Computed values

The (001) surface of BaLaCuTe3 (Pnma) (ending in Ba over Te) was studied in r2SCAN+rVV10, where its calculated Eg(surface) equals 0.87 eV.